AlH2(a) → AlH(a) + H(a) on the Al-terminated (110) face of Al3Ta by harmonic transition-state theory on RPBE//rev-vdW-DF2 (remark: the saddle has no imaginary mode on a rigid slab) -> log10 of the forward rate constant in s⁻¹ (200 °C) 6.9, log10 of the forward rate constant in s⁻¹ (300 °C) 8.0, log10 of the forward rate constant in s⁻¹ (400 °C) 8.8
gaseous RhMeF⁺, triplet, cation of: fluoro(methyl)rhodium by ωB97X-D3(BJ) -> zero-point energy 1.009 eV, lowest harmonic wavenumber 127 cm-1, highest harmonic wavenumber 3214 cm-1
NH2/C49-TiSi2(021) (Si-terminated, a < c < b) by rev-vdW-DF2 (remark: this method missed its lab check) -> formation energy (against NH3(g) and H2(g)) -1.39 eV
MgO (Fm-3m), Se on O's site, neutral by r²SCAN + T-matrix and Boltzmann transport (remark: this method missed its lab check) -> threshold defect concentration (lowering the lattice thermal conductivity at 300 K by 10%) 1.8e+19 cm⁻³, threshold defect concentration (lowering the lattice thermal conductivity at 300 K by 50%) 3.1e+20 cm⁻³
bixbyite indium(III) oxide, indium monovacancy, charge +2, spin 3/2, on the In site with 6 O at a mean 2.19 Å, about C2 symmetry, nucleus: O with 1 O at 1.31 Å and 1 In at 2.47 Å, 3.51 Å from the atom with the most spin, mean of 2 alike by r²SCAN on HSE06 geometries (remark: a lower, rearranged state exists; the state is in doubt; the ground state is unsure) -> net spin on the atom (in its Voronoi cell) 0.468 electrons
low-density a-InGaZnO4 model with ρ = 5.53 g·cm⁻³, O atom (bonded to 2 Ga and 2 Zn; to 1 Ga and 2 Zn without the defect; 2.35 Å from the defect) at interstitial H (charge -1; as H on metal; nearest metals Ga at 1.6 Å, Zn at 1.7 Å, Ga at 3.1 Å, Ga at 3.1 Å and Ga at 3.1 Å) by LAK on r²SCAN geometries (remark: such values missed their lab check; a learned potential made the glass; usually not the lowest form at this charge) -> quadrupole coupling C_Q of ¹⁷O 2.79 MHz
gaseous InMe3(PH3)⁻, doublet, in loosely held pieces, anion of: trimethyl(phosphine)indium by ωB97X-D3(BJ) -> Hirshfeld charge on the In atom 0.08 e, Hirshfeld spin population on the In atom 0.74
clean W(110) vs. a-Si3N4 bearing 4.3 NH2/nm² and 4.3 NH/nm², initial uptake of bis(cyclopentadienyl)dihydridomolybdenum with no inhibitor, P_prec = 10 Pa by transition-state theory on optB88-vdW//r²SCAN+rVV10 (no better than guessing on published processes) (remark: r2SCAN+rVV10 missed its lab check on sticking probabilities; first steps on ideal surfaces, not a film's selectivity; one patch of a glass that a learned potential made; the slab has a lower form; this approach missed its lab check on selectivity; uptake on W(110) may be too high) -> log10 of the uptake rate on W(110) over that on Si3N4 (150 °C) 18.5, log10 of the uptake rate on W(110) over that on Si3N4 (250 °C) 16.1, log10 of the uptake rate on W(110) over that on Si3N4 (350 °C) 14.3
amorphous WO3 with 4.1 OH per nm² (a model of tungsten's native oxide), reaction Mo(CO)6 → Mo(CO)5* + CO, 1.46 nm² cell by HSE06-D3(BJ)//r²SCAN+rVV10 (remark: not checked against measurements; one patch of a glass that a learned potential made) -> reaction energy (from the separated reactants to the adsorbed products) 0.26 eV, reaction energy (from the separated reactants to the separated products) 0.40 eV, desorption energy of the gaseous product 0.14 eV
one Y atom on free-standing monolayer 1H-WS2 with one W vacancy by HSE06+rVV10 on r²SCAN+rVV10 geometries (remark: the same calculation in r2SCAN+rVV10 missed its lab check) -> binding energy (at its deepest site, against the free atom, positive if bound) 11.15 eV, energy relative to the free atom (at the transition state for passing through) -7.21 eV, energy relative to an adatom on the pristine sheet (at its deepest site) -9.31 eV, energy relative to an adatom on the pristine sheet (at the transition state for passing through) -5.37 eV
Pt2ZrIn (Fm-3m, no. 225), r2SCAN-optimized geometry by PBEsol (remark: the lattice has imaginary phonons at 295 K in one or more functionals) -> mean Fermi velocity 6.36 ×10⁵ m/s
slab model of the orthorhombic Pca21 ZrO2 (001) surface (free-standing, 6 cation layers), polar axis along c, uptake of 1 HCl per face per 27 Å² cell, face polarity as cut by r²SCAN+rVV10 (remark: not checked against measurements) -> energy of the crystal that it was cut from relative to the bulk monoclinic (P21/c) phase 34.8 meV per cation
hydroxylated monoclinic HfO2(-111) surface (2.3 terminal OH/nm², 2.3 bridging OH/nm²), surface O atom (bonded to 2 H and Hf; 0.2 Å above the adsorbate-free surface's top heavy atom) beside intact adsorbed MoOCl4, areal coverage of 0.76 per square nanometer by r²SCAN on r²SCAN+rVV10 geometries (remark: partly dissociated, with a bond stretched by over 18%; a bond of the surface opens) -> Bader charge of O (ground state) -1.34 e, Bader charge of O (with the core hole, counting its charge) -0.89 e
Rh_3 on Ru(0001)-(2×2)-O (0.25 ML, hcp sites), best structure from the search, no reaction with the substrate by r²SCAN+rVV10 (remark: this method missed its lab check; rests on an intact structure that is metastable against reacting with the surface; the program warned about an electronic state; the slab's magnetism may be an artefact) -> binding energy per atom against isolated adatoms (positive if bound) 0.54 eV, energy to detach one atom as an isolated adatom 1.02 eV
isolated neutral Zr–Bi atom pair, zero of energy at infinitely separated atoms, lowest electronic state obtained by scalar-relativistic MP2 (remark: not checked against measurements; lacks spin-orbit coupling, which matters here) -> interaction energy (2 Å apart) 3.494 eV, interaction energy (2.4 Å apart) -2.391 eV
anatase titanium dioxide, copper atom occupying a titanium lattice site, charge -2, spin 1/2, about C2v symmetry, nucleus: O with 2 Ti at 1.83 to 1.84 Å and 1 Cu at 2.24 Å, 2.24 Å from the atom with the most spin by HSE06 -> isotropic ¹⁷O hyperfine coupling a -4.16 MHz, axial ¹⁷O hyperfine coupling b (A∥ = a + 2b) -2.72 MHz, quadrupole coupling eQVzz/h of ¹⁷O 1.06 MHz, field-gradient asymmetry η 0.59, net spin on the atom (in its Voronoi cell) 0.010 electrons, net s spin on the atom (in its PAW sphere) 0.001 electrons
TiO2 (rutile phase, 8-f.u. supercell, 1 Ti replaced with Hf), (001)-oriented film under +2% biaxial strain, space group C2, axes of the ideal rutile cell with a ≤ b by PBEsol on r²SCAN+rVV10 geometries (remark: this method missed its lab check) -> optical permittivity along a 6.44, optical permittivity along b 6.44, optical permittivity along c 7.99
Si nitride Si-N bond cleavage by HF2⁻ (SiF3-NHSiH3 cluster, aqueous phase), no further explicit waters, etchant at 1 mol/L, associative path by ωB97M-V/SMD//B3LYP-D4 (remark: this method missed its lab check; with so few waters the separated reactants lie too high, so the etchant seems too reactive; ωB97M-V's Si-N barriers are far below those from measured etch rates) -> gas-phase electronic part of the Gibbs energy barrier at 25 °C 98.0 kJ/mol, continuum solvation part of the Gibbs energy barrier at 25 °C -64.0 kJ/mol, zero-point part of the Gibbs energy barrier at 25 °C 0.9 kJ/mol, thermal enthalpy part of the Gibbs energy barrier at 25 °C -3.2 kJ/mol, entropic (-TΔS) part of the Gibbs energy barrier at 25 °C 7.7 kJ/mol
180° polarization domain wall on (21-30) in wurtzite-structure Zn0.500Mg0.500O, kinked IDB*, kink spacing 2½ cells, migrating by kink motion, single random configuration of 216 sites by PBEsol on r²SCAN+rVV10 geometries (remark: not checked against measurements) -> wall energy 167 mJ/m²
amorphous Al2O3 with 7.2 OH per nm², Mo(CO)6 adsorbed on a full inhibitor layer of pivalic acid (bound by tBuCOOH + OH* → C5H9O2* + H2O; 3.6 per nm²), 1.11 nm² cell by r²SCAN+rVV10 (remark: one patch of a glass that a learned potential made; the slab has a lower form) -> shortest distance from the molecule's O to an inhibitor's H 2.69 Å, height of the precursor's Mo above the undisturbed layer's top heavy atom 3.6 Å, net Bader charge of the adsorbed molecule -0.02 e
Mo–(cyclic C(CHCH3)CHCHCHCHCH) fragment on the Mo(110) surface by rev-vdW-DF2 (remark: this method missed its lab check) -> formation energy (against Mo(s), CH4(g) and H2(g)) 6.13 eV
RhH(CO)2* → Rh(CO)2* + H* on Al/Rh-terminated RhAl(110) by harmonic transition-state theory on optB88-vdW//rev-vdW-DF2 (remark: the same calculation in rev-vdW-DF2 missed its lab check on barriers) -> log10 of the forward rate constant in s⁻¹ (200 °C) 11.5, log10 of the forward rate constant in s⁻¹ (300 °C) 11.8, log10 of the forward rate constant in s⁻¹ (400 °C) 12.1, log10 of the backward rate constant in s⁻¹ (300 °C, per site at unit coverages) 8.7
α-cristobalite SiO2 (101) with silanol number α_OH = 4.9 nm⁻² (single silanols), N atom (in C12H29HfN3; bonded to 2 C and Hf; N-C 1.46 Å, N-Hf 2.02 Å; one of 2 alike) of the adsorbed product of the step O-Hf(NEt2)3* + H → O-Hf(NEt2)2(NEtCHMe)* + H2 (earlier: Hf(NEt2)4 binds at O-H and loses NEt2 as HNEt2), areal coverage of 0.61 per square nanometer by r²SCAN+rVV10 (remark: the product may have lower forms) -> height above the adsorbate-free surface's top heavy atom 2.5 Å
strontium-doped ZrO2 in the polar Pca2_1 phase, Sr on 3.12% of cation sites with compensating V_O on 1.56% of O sites, (111) film under -3% biaxial strain, one quasirandom Zr31SrO63 supercell, lowest of the unconstrained polarization-reversal paths found, 32 f.u. reversed by r²SCAN+rVV10 (remark: not checked against measurements; the path passes a structure below both polar states) -> switching barrier 18.1 meV per formula unit